Calculated properties

Compound & Symmetry & System & Method & Remark & Formation enthalpy [eV per atom] & experiment \\
\hline
ordered TaAs₀.₂₅P₀.₇₅ & No. 8 & - & LAK & doubtful: it includes the strain energy of another functional's geometry & -0.83 & - \\
ordered Ge₀.₂₅Sn₀.₅Si₀.₂₅O₂ & No. 143 & - & PBE+D3 & doubtful: it includes the strain energy of another functional's geometry & -1.68 & - \\
rammelsbergite (NiAs₂) & No. 58 & - & PBE & - & -0.23 & - \\
ZnSiO3 & C2/m & - & PBEsol+D3(BJ) & doubtful: it includes the strain energy of another functional's geometry & -2.18 & ZnSiO3 (phase not stated): formation enthalpy -1260 kJ/mol (298 K) \\
NiPdTe₄ & No. 12 & - & PBEsol & doubtful: it includes the strain energy of another functional's geometry & -0.30 & - \\
ordered Hf₀.₅Ti₀.₅Ta₂NbC₄ & No. 2 & - & SevenNet-l3i5 (machine-learned potential) & - & -0.72 & - \\
MgCdSe2 & Pmn21 & - & r2SCAN & doubtful: it includes the strain energy of another functional's geometry & -1.11 & - \\
ordered In₀.₃₇₅Ga₀.₆₂₅As & No. 38 & - & PET-OMAD-S (machine-learned potential) & - & -0.25 & - \\
monoclinic Li₂SO₄ & - & - & SCAN & doubtful: it includes the strain energy of another functional's geometry & -2.14 & formation enthalpy -343.33 kcal/mol (β) \\
NiCo₂Ti₃Si₃ & No. 38 & - & PBE & - & -0.79 & - \\
CuPt-ordered In₀.₅Al₀.₅P & - & - & optB88-vdW & doubtful: it includes the strain energy of another functional's geometry & -0.46 & - \\
Pd₃CoSi₈ & No. 47 & - & PBEsol & - & -0.37 & - \\
Ni₂BaP₂ & No. 139 & - & MACE-MPA-0 (machine-learned potential) & - & -0.80 & - \\
La4Hf2ZrO12 & R-3 & - & PBE & doubtful: it includes the strain energy of another functional's geometry & -3.54 & - \\
monoclinic Li2ZrO3 & C2/c & - & MACE-MPA-0 (machine-learned potential) & - & -2.83 & formation enthalpy -1760.2 kJ/mol (298.15 K) \\
FeSe & P4/nmm & sheet, 1 layer & RPBE & doubtful: it includes the strain energy of another functional's geometry & -0.19 & - \\
ordered Ta₀.₅Nb₀.₅P & No. 8 & - & MACE-MPA-0 (machine-learned potential) & - & -0.92 & - \\
ordered Cd₀.₆Zn₀.₄S & No. 8 & - & r²SCAN+D3(BJ) & doubtful: it includes the strain energy of another functional's geometry & -0.90 & - \\
ordered Mg₀.₅Cd₀.₂₅Zn₀.₂₅O & No. 6 & - & PBEsol & - & -1.96 & - \\
Hf₃WSe₈ & No. 25 & - & PBE+D3(BJ) & - & -0.95 & - \\
NiPtTi₂Si₂ & No. 31 & - & PBEsol & - & -0.99 & - \\
α-SnS & Pnma & - & MACE-MPA-0 (machine-learned potential) & doubtful: it includes the strain energy of another functional's geometry & -0.45 & formation enthalpy -100 kJ/mol (298 K) \\
Cr₂CO & No. 187 & - & PBE & doubtful & -0.63 & - \\
SnZrSe₄ & - & atomically thin sheet & PBE & doubtful: it includes the strain energy of another functional's geometry & -0.78 & - \\
ordered In₀.₅Ga₀.₅Sb & No. 31 & - & PBE & - & -0.13 & - \\
GaAlScLaO₆ & No. 146 & - & PBE & doubtful: it includes the strain energy of another functional's geometry & -2.86 & - \\
1T-SnS₂ & - & - & LDA & - & -0.53 & formation enthalpy -153.6 kJ/mol (298 K) \\
AlInO₃ & No. 194 & - & MACE-MPA-0 (machine-learned potential) & - & -2.43 & - \\
Cd₂P₃I & No. 15 & - & PBE & - & -0.27 & - \\
rutile VO₂ & - & - & PBE & doubtful: it includes the strain energy of another functional's geometry & -2.34 & formation enthalpy -713 kJ/mol (tetragonal) \\
Sn₂Ag₂Au₃Cu & No. 224 & - & PBEsol & - & -0.02 & - \\
ordered AlP₀.₇₅As₀.₂₅ & No. 8 & - & MS2 & doubtful: it includes the strain energy of another functional's geometry & -0.72 & - \\